DFT results

According to r2SCAN meta-GGA, CsLiZrSe3 (cesium lithium zirconium selenide) (Cmcm, orthorhombic) has an electronic permittivity of 6.57, a lowest optical vibration at Γ of 27 cm⁻¹, a highest vibration at Γ, with the longitudinal shift of 446 cm⁻¹ and a mean frequency of the polar vibrations of 33 cm⁻¹. According to r2SCAN meta-GGA, Nd14Ti15O39S12 (Pmm2, orthorhombic) has an electronic permittivity of 5.91, a lowest optical vibration of 30 cm⁻¹, a highest vibration at Γ, with the longitudinal shift of 1036 cm⁻¹, a largest principal refractive index of 2.45 and a largest principal Born charge of Ti of 7.09 e. According to r2SCAN meta-GGA, Tl2SnSb2Se6 (P-3, trigonal) has an electronic permittivity of 10.03. At the r2SCAN meta-GGA level, Ca3(PO4)2 (R-3m) shows an electronic permittivity of 3.03, a lowest optical vibration of -46 cm⁻¹ and a highest vibration at Γ, with the longitudinal shift of 1196 cm⁻¹. According to r2SCAN meta-GGA, LuPO4 (Cmcm, orthorhombic) has an electronic permittivity of 2.94, a lowest optical vibration at Γ of 36 cm⁻¹ and a highest vibration at Γ, with the longitudinal shift of 1188 cm⁻¹. At the r2SCAN meta-GGA level, La2BiO4Br (P4mm, tetragonal) shows an electronic permittivity of 4.70, a lowest optical vibration at Γ of 53 cm⁻¹, a highest vibration at Γ, with the longitudinal shift of 545 cm⁻¹ and a mean frequency of the polar vibrations of 92 cm⁻¹. According to HSE06 hybrid DFT, CsTaO2F2 (P4/mmm, tetragonal) has an electronic permittivity of 3.19, a lowest optical vibration at Γ of -99 cm⁻¹ and a highest vibration at Γ, with the longitudinal shift of 801 cm⁻¹. According to r2SCAN meta-GGA, ZnBe(SeCN)4 (P-4) has an electronic permittivity of 3.00, a lowest optical vibration at Γ of 52 cm⁻¹ and a highest vibration at Γ, with the longitudinal shift of 2219 cm⁻¹.